Computed values

## amorphous HfO2 film surface with an areal OH density of 6.7/nm², trichloro(cyclopentadienyl)hafnium adsorbed on a full inhibitor layer of aniline (bound by aniline + OH* → C6H6N* + H2O; 4.2 per nm²), lateral cell area: 1.19 nm²
optB88-vdW//r²SCAN+rVV10 results
remark: not checked against measurements; one patch of a glass that a learned potential made
non-dissociative adsorption energy (negative if bound): -0.75 eV